| Compound | Symmetry | Case | Functional | Migration barrier for H by vacancies, by a learned potential [eV] | Migration barrier for H by vacancies in all three directions, by a learned potential [eV] |
|---|---|---|---|---|---|
| rock-salt rubidium hydride | Fm-3m | ion: H, by: vacancy | the learned potential PET-MAD (on structures that it relaxed and DFT didn't) | 0.42 | 0.42 |